Calculated properties

r2SCAN meta-GGA run on MoCoB (space group Pnma) finished: plasma frequency along the a axis = 1.6 eV, b-axis plasma energy = 2.2 eV, Drude plasma energy ħω_p in the c direction = 1.8 eV
r2SCAN meta-GGA run on Rb2Bi2(SeO3)3F2 (space group Cm) finished: cV(298 K) = 0.366 J/(g K)
r2SCAN meta-GGA run on chalcopyrite magnesium silicon nitride finished: C11 = 327 GPa, C12 = 98.1 GPa, C13 = 162 GPa, C33 = 213 GPa, C44 = 182 GPa, C66 = 122 GPa
HSE06+SOC run on β-lithium sulphate (space group P2₁/c), n-type carriers finished: Seebeck coefficient α for a doping density of 1e+18/cm³ at 300 K = -434 μV/K, Seebeck coefficient α for a doping density of 1e+19/cm³ at 300 K = -241 μV/K, Seebeck coefficient α for a doping density of 1e+20/cm³ at 300 K = -84 μV/K